compound & space group & case & theory & remark & result \\
\hline
Ti₂MoCu & Fm3̄m & - & DFT (PBEsol) & - & C44 78.13 GPa; Poisson's ratio (Voigt–Reuss–Hill average) 0.327; speed of sound (longitudinal, polycrystalline) 5.957 km s⁻¹; transverse wave speed cT in a polycrystalline solid 3.020 km s⁻¹; θD from elastic constants 412.9 K \\
Sc₃Pd₂Ge₄ & C2/m & neutral vacant palladium site (Va_Pd), 27-atom cell, from the pure elements & r2SCAN meta-GGA & - & formation energy 1.47 eV \\
Co3PtNi2 & I41/amd & (001) surface, 21.0 Å film & r2SCAN meta-GGA & - & electron work function 4.57 eV \\
B₂PSb & R3m & (112̄0)-oriented surface, 6.9 Å film & LAK & - & calculated minimum direct band gap 0.995 eV \\
theta-Al₂O₃ & C2/m & chromium-for-aluminum substitution (Cr_Al) (6-fold site), 1 in 12 & HSE06 hybrid DFT & - & substitution energy 2.01 eV \\
Zr3InB & Pm-3m & - & OFR2 & - & DOS near EF (about ±0.4 eV) 0.565 states/eV per atom \\
Pd8Si2P & C2/m & (110) surface, 7.7 Å film & HSE06 hybrid DFT & - & calculated VBM–CBM gap 0.00 eV \\
Mg₂Ga₂S₂Se₃ & P3̄m1 & - & HSE06+D3 & - & average electron effective mass 0.17 m_e \\
VB3 & C2/m & neutral B vacancy (7-fold site), 24-atom cell & r2SCAN meta-GGA & - & mean radial shift ⟨Δr⟩ of the defect's first neighbours (negative if inward) 0.060 Å; maximum displacement of a host atom from its unrelaxed position 0.101 Å \\
Cd₂₆FeS₂₇ & Fm3̄m & - & HSE06 hybrid DFT & doubtful: a hybrid seldom loses a moment, so this one has probably kept a false state from its start & calculated largest eigenvalue gap in the neighborhood of the Fermi level 1.926 eV; calculated E_LUMO − E_HOMO 1.926 eV; max. atomic spin moment ms 0.000 Bohr magnetons \\
NbNiSn & P6₃/mmc & neutral tin-on-niobium antisite defect (Sn_Nb), 36-atom cell & HSE06 hybrid DFT & - & DOS near EF (about ±0.4 eV) 0.413 states/eV per atom \\
Mg₂PtPd₃ & Cmmm & (100)-oriented surface, 6.0 Å film & r2SCAN meta-GGA & - & electron work function 4.53 eV \\
Cd4La3GdPd8 & R-3m & - & r2SCAN meta-GGA & doubtful: it includes the strain energy of another functional's geometry & enthalpy of mixing ΔH_mix from the R3̄m end members CdLaPd₂ and CdGdPd₂ 9.211 meV per atom \\
Sc₃Ir₂Cu & Cmmm & (100)-oriented surface, 4.6 Å film & PET-OMat-S (machine-learned potential) & - & surface energy σ 1.31 J m-2 \\
Ti₄Ta₂C₅ & C2/m & - & DFT (PBEsol) & - & atomic volume 11.2 Å³ per atom \\
ScAgH₄Cr₂O₁₀ & P1̄ & vanadium-for-chromium substitution, 1 in 6 & r2SCAN meta-GGA & - & M_tot per cell 1 Bohr magnetons; max. atomic spin moment ms 0.455 Bohr magnetons \\
Ag5In & P-62m & - & r2SCAN meta-GGA & - & DOS near EF (about ±0.4 eV) 0.269 states/eV per atom \\
MgTi4O8 & I-4m2 & neutral O vacancy (3-fold site), 26-atom cell & r2SCAN meta-GGA & - & mean radial shift ⟨Δr⟩ of the defect's first neighbours (negative if inward) 0.009 Å; maximum displacement of a host atom from its unrelaxed position 0.056 Å \\
ZrNb11Mo20 & I4/mmm & - & r2SCAN meta-GGA & - & DOS near EF (about ±0.4 eV) 0.575 states/eV per atom \\
Ba₄SSe₃ & Pmmm & bromine-for-sulfur substitution (Br_S), 1 in 4 & DD-r²SCANH & - & calculated largest eigenvalue gap in the neighborhood of the Fermi level 2.783 eV; M_tot per cell 1 Bohr magnetons; max. atomic spin moment ms 0.007 Bohr magnetons \\
Ta₄NbC₄ & I4/m & sulfur-for-carbon substitution (S_C), 1 in 16 & HSE06 hybrid DFT & - & DOS near EF (about ±0.4 eV) 0.281 states/eV per atom \\
NiCo₂Ge₂ & Pmma & indium-for-germanium substitution (In_Ge) (9-fold site), 1 in 12 & HSE06 hybrid DFT & - & DOS near EF (about ±0.4 eV) 0.327 states/eV per atom \\
AuCu & I4₁/amd & (001)-oriented surface, 12.0 Å film & rev-vdW-DF2 & doubtful: it includes the strain energy of another functional's geometry & surface energy σ 1.41 J m-2 \\
K₂PbSnAs₂ & P3m1 & - & PET-MAD-S 1.6+D3(BJ) (machine-learned potential) & - & Voigt–Reuss–Hill shear modulus 18.25 GPa; aggregate Young's modulus Y (VRH) 45.31 GPa; C11 52.56 GPa; C12 18.36 GPa; C13 19.06 GPa; C33 45.18 GPa \\
Sc₂CrIr₅B₂ & P4/mbm & gallium-for-boron substitution (Ga_B), 1 in 8 & r2SCAN meta-GGA & - & cell length a 9.364 Å; c-axis length 3.118 Å; average of the 6 shortest interatomic distances from the doping site 2.402 Å; atomic volume change ΔΩ/Ω0 2.052 % \\
CaMg₄Rh & Pmma & neutral vacant magnesium site (Va_Mg) (5-fold site), 24-atom cell, from the pure elements & DFT (PBEsol) & - & formation energy 1.50 eV \\
K₄MnBr₆ & R3̄c & neutral vacant manganese site (Va_Mn), 44-atom cell & DFT (PBEsol) & - & M_tot per cell 13 Bohr magnetons; max. atomic spin moment ms 4.186 Bohr magnetons \\
FrLiMgTe₂ & I4̄m2 & (100)-oriented surface, 11.5 Å film & HSE06 hybrid DFT & doubtful: the cells may differ in a second way, such as a distortion that only some of them made, so their differences needn't come from the stated change & IP 4.90 eV \\
Ca₂Pt₃NiSi₄ & P4̄m2 & neutral nickel-on-silicon antisite defect (Ni_Si) (site 1 of 3), 30-atom cell, from the pure elements & HSE06 hybrid DFT & doubtful: it includes the strain energy of another functional's geometry & formation energy 1.15 eV \\
V₃C & Pmmn & - & DFT (PBEsol) & - & softest optical mode frequency at q = 0 (negative if unstable) 131.1 cm-1 \\
PtTa2Se6 & - & neutral Pt-on-Se antisite (site 2 of 3) in a sheet, 27-atom cell & r²SCAN+D3(BJ)-ATM & doubtful & electron work function 4.83 eV \\
CoNiCu₄ & R3̄m & (112̄0)-oriented surface, 3.8 Å film & DFT (PBEsol) & - & net spin moment 0.28 μB/atom \\